Calculated properties

| formula | symmetry | case | functional | result |
|---|---|---|---|---|
| Si1 Te1 Th1 | I4/mmm | - | r²SCAN | formation energy -1.02 eV per atom |
| Sn2SeS | Pmc21 | - | rev-vdW-DF2 | volume 26.1 Å³ per atom |
| Hg2 Mg1 S4 Zn1 | P3m1 | superlattice with a 2 + 2 repeat | GGA-PBEsol | electron effective mass 0.09 electron masses |
| WMoP2As2 | Cm | - | r²SCAN | volume 15.9 Å³ per atom |